Simulation summary

Compound & Case & Functional & Remark & Zero-point correction to the transition-state energy (relative to the separated reactants) [eV] \\
\hline
amorphous Ta$_{2}$O$_{5}$ surface bearing 4.7 OH groups per nm² & reaction O-H* + SiMe3(NMe2) → O-SiMe3* + HNMe2 (SiMe3(NMe2) = (dimethylamino)trimethylsilane), in-plane cell area 1.27 nm² & r2SCAN+rVV10 & one patch of a glass that a learned potential made; the slab has a lower form & 0.18 \\
amorphous WO3 with 4.1 OH per nm² (a model of tungsten's native oxide), carrying the product of O-H* + Ru(acac)2(CO)2 → O-Ru(acac)(CO)2* + Hacac & reaction Ru(acac)(CO)2* + H2 → RuH(CO)2* + Hacac, in-plane cell area 1.46 nm² & r2SCAN+rVV10 & one patch of a glass that a learned potential made; the precursor's own reaction is doubtful & 0.08 \\
amorphous SiO$_{2}$ surface bearing 4.1 OH groups per nm² & reaction O-H* + Mn(EtCp)2 → O-Mn(EtCp)* + EtCpH (Mn(EtCp)2 = bis(ethylcyclopentadienyl)manganese), in-plane cell area 1.45 nm² & r2SCAN+rVV10 & one patch of a glass that a learned potential made; the slab has a lower form & -0.10 \\